DFT results

a-InGaZnO4 (cooling rate 270 K/ps), Zn atom (bonded to 4 O; 3.01 Å from the defect) at interstitial H (charge -1; as H on metal; nearest metals Zn at 1.6 Å, In at 1.8 Å, Ga at 2.5 Å, Zn at 3.0 Å and In at 3.2 Å)
functional: r²SCAN
remark: such values missed their lab check; a learned potential made the glass; usually not the lowest form at this charge
C_Q (e²qQ/h) of ⁶⁷Zn: 17.1 MHz
η (EFG): 0.70